Within transition-state theory on HSE06-D3(BJ)//r2SCAN+rVV10, the reaction O-[C3H9Si]* + CoCp(CO)2 → O-Co(CO)2* + [C3H9Si]C5H5 (CoCp(CO)2 = dicarbonyl(cyclopentadienyl)cobalt) at a full inhibitor layer of (dimethylamino)trimethylsilane (bound by SiMe3(NMe2) + H* → SiC3H9* + C2H7N; 2.8 per nm²), less one molecule per cell, on amorphous SiO2 with 4.1 OH per nm² (1.45 nm² cell, gas at 10 Pa) (remark: not checked against measurements; from a constrained structure, not a true saddle; one patch of a glass that a learned potential made; the final products' energy is unknown; the slab has a lower form; with estimated vibrations) is found to have a lg(r_net / s⁻¹) per site, competing pathways excluded, T = 150 °C of -45.2, a lg(r_net / s⁻¹) per site, competing pathways excluded, T = 250 °C of -36.6 and a lg(r_net / s⁻¹) per site, competing pathways excluded, T = 350 °C of -30.8.
Within r2SCAN+rVV10, Mo(CO)6 adsorbed on (1̄11) facet of monoclinic HfO₂ bearing 2.3 terminal and 6.9 bridging chlorine atoms per square nanometer (1.31 nm² cell) (remark: not checked against measurements; includes the strain of a crowded layer) is found to have an E_ads of the molecule (negative = bound) of -0.48 eV.
Within r2SCAN+rVV10, H2 adsorbed on hydroxylated monoclinic ZrO2(-111), with 4.5 bridging OH per nm², carrying the product of Mo(PhEt)2 → Mo(PhEt)* + PhEt (1.33 nm² cell) (remark: not checked against measurements; the precursor's own reaction is doubtful) is found to have an E_ads of the molecule (negative = bound) of -0.22 eV.
The reaction [C6H5N]H* + AlH3(NMe3) → [C6H5N]AlH2(NMe3)* + H2 (AlH3(NMe3) = trihydrido(trimethylamine)aluminium) at a full inhibitor layer of aniline (bound by aniline → C6H6N* + ½ H2; 5.4 per nm²) on bare Cu(111) (1.48 nm² cell, gas at 10 Pa) was studied in transition-state theory on optB88-vdW//r2SCAN+rVV10 (remark: not checked against measurements; from a constrained structure, not a true saddle; with estimated vibrations), where its log k (base 10, k in s⁻¹) for the surface reaction from the adsorbed state at 250 °C equals -32.1.
Within rev-vdW-DF2//r2SCAN+rVV10, the reaction Ru(acac)3 → C15H20O6Ru* + H* (by C-H scission; Ru(acac)3 = tris(acetylacetonato)ruthenium) at a full inhibitor layer of acetic acid (bound by AcOH → C2H3O2* + ½ H2; 7.6 per nm²) on clean (0001) facet of Ru (1.57 nm² cell) (remark: not checked against measurements; a higher saddle may lie on the way; the inhibitors move aside, over an unknown barrier) is found to have an E_TS − E(separated reactants) of 2.36 eV, a barrier height measured from the adsorbed state of 2.93 eV and a change in transition-state energy due to the inhibitor (inhibited − uninhibited, most favorable site on each) of 5.25 eV.
Mo(CO)6 adsorbed on a full inhibitor layer of butanoic acid (bound by nPrCOOH → C4H7O2* + ½ H2; 5.6 per nm²) on TiN (100), bare (1.78 nm² cell) was studied in r2SCAN+rVV10, where its d(O_mol···H_inh), shortest equals 2.53 Å, its height of the precursor Mo atom above the topmost heavy atom of the undisturbed layer equals 2.8 Å and its net Bader charge on the adsorbed molecule equals -0.04 e.
The reaction Mo(MeCp)(CO)2(NO) → Mo(CO)2(NO)* + MeCp* (Mo(MeCp)(CO)2(NO) = dicarbonyl(methylcyclopentadienyl)(nitrosyl)molybdenum) on amorphous MoO₃ with an OH density of 4.1 nm⁻², as a model of native Mo oxide (1.46 nm² cell) was studied in HSE06-D3(BJ)//r2SCAN+rVV10 (remark: not checked against measurements; a structure isn't fully relaxed; one patch of a glass that a learned potential made; other bonds change too), where its final-state energy with products adsorbed, relative to reactants at infinite separation equals -0.51 eV.
Within transition-state theory on rev-vdW-DF2//r2SCAN+rVV10, the reaction N-H* + MoO2Cl2 → N-MoO2Cl* + HCl on θ-TaN(0001), with a full layer of NH in the places of the next N (0.89 nm² cell, gas at 10 Pa) (remark: this method missed its lab check on sticking probabilities; a structure isn't fully relaxed; crowded by its periodic images; its electronic state is in doubt; the adsorbed molecule is an ion; with estimated vibrations) is found to have a lg(r_net / s⁻¹) per site, competing pathways excluded, T = 150 °C of -4.4, a lg(r_net / s⁻¹) per site, competing pathways excluded, T = 250 °C of -3.6, a lg(r_net / s⁻¹) per site, competing pathways excluded, T = 350 °C of -3.1 and a lg(r_net / s⁻¹) per site, competing pathways excluded, T = 450 °C of -2.7.
Within optB88-vdW//r2SCAN+rVV10, the reaction HfCp2Me2 → Hf(C5H5)2Me* + Me* (HfCp2Me2 = bis(cyclopentadienyl)dimethylhafnium) at a full inhibitor layer of aniline (bound by aniline → C6H6N* + ½ H2; 2.7 per nm²) on clean (110) facet of W (1.48 nm² cell) (remark: not checked against measurements; from a constrained structure, not a true saddle; its electronic state is in doubt) is found to have an E_TS − E(separated reactants) of 2.34 eV and a barrier height measured from the adsorbed state of 3.30 eV.
Within transition-state theory on r2SCAN+rVV10, the reaction [C2H3O2]* + HfCl4 → Cl* + [C2H3O2]HfCl3* at a full inhibitor layer of acetic acid (bound by AcOH → C2H3O2* + ½ H2; 6.8 per nm²) on clean (0001) facet of Co (1.47 nm² cell, gas at 10 Pa) (remark: not checked against measurements; from a constrained structure, not a true saddle; the top may be a constrained point on the way into the layer; with estimated vibrations) is found to have an Arrhenius activation energy of the reaction from the adsorbed state at 250 °C of 0.19 eV, a log10(A / s⁻¹) for the reaction from the adsorbed state at 250 °C of 12.1, a log k (base 10, k in s⁻¹) for the surface reaction from the adsorbed state at 250 °C of 10.2, a log10(k_rev/s⁻¹) at 250 °C of 1.1 and a log₁₀ of the forward reaction rate per surface site (s⁻¹) at 250 °C, back reaction ignored of 0.2.
Within transition-state theory on HSE06-D3(BJ)//r2SCAN+rVV10, the reaction F* + HfCl4 → Cl* + HfFCl3 at a full inhibitor layer of aniline (bound by aniline → aniline*; 0.9 per nm²) on amorphous Al2O3 with 7.2 F per nm² (1.11 nm² cell, gas at 10 Pa) (remark: not checked against measurements; in the adsorbed product the ligand only bridges to the surface; one patch of a glass that a learned potential made; the slab has a lower form; with estimated vibrations) is found to have a log10(k_rev/s⁻¹) at 250 °C of 10.0, an Arrhenius desorption energy E_des of the gaseous product, T = 250 °C of 1.31 eV and a base-10 logarithm of the product desorption rate constant in s⁻¹ at 250 °C of 5.1.
The reaction HfCl4 → HfCl3* + Cl* at a full inhibitor layer of aniline (bound by aniline → C6H6N* + ½ H2; 2.4 per nm²) on clean (110) facet of Ta (1.23 nm² cell, gas at 10 Pa) was studied in transition-state theory on rev-vdW-DF2//r2SCAN+rVV10 (remark: not checked against measurements; an unconfirmed saddle; the product can fall back, so it assumes a further step that takes 1 s; with estimated vibrations), where its lg(r_net / s⁻¹) per site, competing pathways excluded, T = 150 °C equals -6.7, its lg(r_net / s⁻¹) per site, competing pathways excluded, T = 250 °C equals -8.0 and its lg(r_net / s⁻¹) per site, competing pathways excluded, T = 350 °C equals -8.8.
The reaction MoCl5 → MoCl4* + Cl* at a full inhibitor layer of butanethiol (bound by BuSH → C4H9S* + ½ H2; 6.5 per nm²) on NiAl (110), bare (0.92 nm² cell) was studied in rev-vdW-DF2//r2SCAN+rVV10 (remark: not checked against measurements; a higher saddle may lie on the way; a surface atom is drawn up, over an unknown barrier; an unconfirmed saddle; the inhibitors move aside, over an unknown barrier), where its E_TS − E(separated reactants) equals 0.90 eV.
The reaction Mo(CO)2(NO)* + H2 → MoH(CO)2(NO)* + H* (with that H on an atom that held the fragment) on amorphous WO3 with 4.1 OH per nm² (a model of tungsten's native oxide), carrying the product of O-H* + Mo(MeCp)(CO)2(NO) → O-Mo(CO)2(NO)* + MeCpH (1.46 nm² cell) was studied in HSE06-D3(BJ)//r2SCAN+rVV10 (remark: not checked against measurements; one patch of a glass that a learned potential made; the path was followed in a higher electronic state; the precursor's own reaction is doubtful), where its final-state energy with products adsorbed, relative to reactants at infinite separation equals 0.95 eV.
The reaction Ru(cymene)(chd) → Ru(cymene)* + chd (Ru(cymene)(chd) = (1,3-cyclohexadiene)(p-cymene)ruthenium) on amorphous Ta₂O₅ with 4.7 OH per 100 Å² of surface (1.27 nm² cell, gas at 10 Pa) was studied in transition-state theory on HSE06-D3(BJ)//r2SCAN+rVV10 (remark: r2SCAN+rVV10 missed its lab check on sticking probabilities; a lower path may exist; its electronic state is in doubt; one patch of a glass that a learned potential made; the slab has a lower form; with estimated vibrations), where its lg(r_net / s⁻¹) per site, competing pathways excluded, T = 150 °C equals -23.3, its lg(r_net / s⁻¹) per site, competing pathways excluded, T = 250 °C equals -16.2, its lg(r_net / s⁻¹) per site, competing pathways excluded, T = 350 °C equals -13.2 and its lg(r_net / s⁻¹) per site, competing pathways excluded, T = 450 °C equals -11.6.
The reaction Ru(C5H5)* + H2 → RuH* + CpH on AlN(0001), with NH2 on three in four of the top Al atoms and NH3 on the rest, carrying the product of N-H* + RuCp2 → N-Ru(C5H5)* + CpH (1.00 nm² cell, gas at 10 Pa) was studied in transition-state theory on rev-vdW-DF2//r2SCAN+rVV10 (remark: not checked against measurements; a structure isn't fully relaxed; the polar slab has an unscreened field; the reference surface relaxed to a lower form), where its Arrhenius desorption energy E_des of the gaseous product, T = 250 °C equals 2.19 eV and its base-10 logarithm of the product desorption rate constant in s⁻¹ at 250 °C equals -3.1.
The reaction MoCl5 → MoCl4* + Cl* on Ge(100)-2×1:H, with a single H on every dimer atom (1.28 nm² cell, gas at 10 Pa) was studied in transition-state theory on r2SCAN+rVV10 (remark: this method missed its lab check on sticking probabilities; a lower path may exist; an electron probably moves on adsorption; with estimated vibrations), where its log10(A / s⁻¹) for the reaction from the adsorbed state at 250 °C equals 13.1 and its log k (base 10, k in s⁻¹) for the surface reaction from the adsorbed state at 250 °C equals 2.9.
The reaction [C6H17N2Si]* + Mo(MeCp)(CO)2(NO) → [C6H17N2Si]Mo(MeCp)(CO)(NO)* + CO (Mo(MeCp)(CO)2(NO) = dicarbonyl(methylcyclopentadienyl)(nitrosyl)molybdenum) at a full inhibitor layer of bis(dimethylamino)dimethylsilane (bound by SiMe2(NMe2)2 → SiC6H17N2* + ½ H2; 2.0 per nm²) on clean (110) facet of Mo (1.54 nm² cell, gas at 10 Pa) was studied in transition-state theory on rev-vdW-DF2//r2SCAN+rVV10 (remark: not checked against measurements; an unconfirmed saddle; with estimated vibrations), where its log k (base 10, k in s⁻¹) for the surface reaction from the adsorbed state at 250 °C equals -11.5.
MoCl5 adsorbed on a full inhibitor layer of phenol (bound by phenol → C6H5O* + H*; 1.7 per nm²) on amorphous Si3N4 with 4.3 NH2 and 4.3 NH per nm² (1.16 nm² cell, gas at 10 Pa) was studied in transition-state theory on HSE06-D3(BJ)//r2SCAN+rVV10 (remark: not checked against measurements; one patch of a glass that a learned potential made; the slab has a lower form; with estimated vibrations), where its log₁₀ of the equilibrium fractional surface coverage of the undissociated molecule at 400 °C, reactions excluded equals -2.3.
The reaction [C4H9O3P]* + Hf(NMe2)4 → NMe2* + [C4H9O3P]Hf(NMe2)3* (Hf(NMe2)4 = tetrakis(dimethylamido)hafnium) at a full inhibitor layer of butylphosphonic acid (bound by BuPO3H2 → PC4H10O3* + H*; 2.8 per nm²), less one molecule per cell, on wurtzite CoO(0001) with 5.7 bridging OH per nm² (a model of cobalt's native oxide) (1.40 nm² cell) was studied in optB88-vdW//r2SCAN+rVV10 (remark: not checked against measurements; in the adsorbed product the ligand only bridges to the surface; this method nearly closes the oxide's gap), where its final-state energy with products adsorbed, relative to reactants at infinite separation equals -0.89 eV.
The reaction Ge-H* + MoO2Cl2 → Ge-Cl* + MoHO2Cl on Si₀.₅Ge₀.₅(100)-(2×1) with the dangling bond of each dimer atom saturated by one H (1.22 nm² cell) was studied in r2SCAN+rVV10 (remark: one random arrangement of the alloy), where its final-state (FS) bond length of the new Ge–Cl bond equals 2.19 Å.
Within optB88-vdW//r2SCAN+rVV10, H2 adsorbed on a full inhibitor layer of aniline (bound by aniline + OH* → C6H6N* + H2O; 3.8 per nm²) on non-crystalline RuO₂ skin on Ru(0001) carrying 3.8 OH groups per nm² (native oxide of ruthenium, modelled) (1.57 nm² cell) (remark: r2SCAN+rVV10 missed its lab check on layers' densities and losses; its electronic state is in doubt; one patch of a glass that a learned potential made) is found to have an E_ads of the molecule (negative = bound) of -0.08 eV.
Within HSE06-D3(BJ)//r2SCAN+rVV10, the reaction O-H* + MoO2Cl2 → O-MoO2Cl* + HCl at a full inhibitor layer of (dimethylamino)trimethylsilane (bound by SiMe3(NMe2) + H* → SiC3H9* + C2H7N; 2.3 per nm²) on hydroxylated rutile SnO₂(110), with 4.7 terminal OH and 4.7 bridging OH per nm² (1.29 nm² cell) (remark: not checked against measurements; from a constrained structure, not a true saddle; sensitive to the slab's thickness; the products lie above the transition state) is found to have an E_TS − E(separated reactants) of 0.23 eV and a change in transition-state energy due to the inhibitor (inhibited − uninhibited, most favorable site on each) of 0.65 eV.
The reaction Si(nPr)(OMe)3 → C6H15O3Si* + H* (by C-H scission; Si(nPr)(OMe)3 = trimethoxy(propyl)silane) on clean C54-TiSi₂(001) (1.57 nm² cell, gas at 10 Pa) was studied in transition-state theory on optB88-vdW//r2SCAN+rVV10 (remark: r2SCAN+rVV10 missed its lab check on sticking probabilities; a lower, reacted state exists; the slab has a lower form), where its log10(k_rev/s⁻¹) at 250 °C equals 11.3 and its decadic logarithm of the reaction probability per incident molecule at 250 °C equals 0.0.